Simulation summary

the K0.5Ag0.5TaO3/Sr0.5Pb0.5SnO3 heterojunction grown on Sr0.5Pb0.5SnO3(001) was studied in a dielectric-dependent hybrid with spin–orbit coupling (remark: this method failed a lab check: barrier for electrons), where its electron barrier from the first layer into the second equals 0.082 eV. Within r2SCAN+rVV10, Re(0001) on YTaO4(010) (M′-fergusonite structure) is found to have a spacing of 2.20 Å. Within r2SCAN+rVV10, I-42d CaGeN2(001) on Fd-3m Ge(100) is found to have a shortest distance across of 1.84 Å. Within r2SCAN meta-GGA, β-Ga2O3(100) covered by Pt5Ga3 is found to have an interface energy of 1.33 J/m². the In0.1875Ga0.8125As/Ge heterojunction grown on GaAs(110) was studied in HSE06 with spin–orbit coupling (remark: this method failed a lab check: barrier for electrons), where its electron barrier from the first layer into the second equals 0.117 eV. Within r2SCAN+rVV10, Ir(001)/β-gallia-type Al2O3(100) (remark: this method failed a lab check: a work of adhesion's change between two substrates) is found to have a work of separation of 0.82 J/m², a work of adhesion (at most twice the metal's surface energy) of 0.82 J/m² and a contact angle of 140 degrees. monolayer WSe2 with an a-Ge0.7Si0.3O2 overlayer was studied in dielectric-dependent PBE0 (remark: a learned potential made the glass; this method failed its lab check), where its theoretical insulator gap equals 7.446 eV. ZnTe(001) covered by ZrB2 was studied in r2SCAN meta-GGA, where its interface energy equals 1.58 J/m².